Computed values

[PBE] wurtzite AlN (P63mc), (10-10) surface, 8.1 Å film: EA = 2.9 eV [observed: AlN (wurtzite, P63mc): electron affinity 1.9 eV (298 K)]
[rVV10] GePtS2Se2 (P2/m), sheet, 2 layers: EA = 5.0 eV
[HSE06@PBE] Cs2O (cesium oxide) (No. 166), (11-20) face, 4.3 Å thick: EA = 1.2 eV [observed: Cs2O (R-3m): electron affinity 0.6 eV]
[PBEsol] InAlN2 (indium aluminum nitride) (No. 156), (11-20) face, 8.3 Å thick: EA = 4.3 eV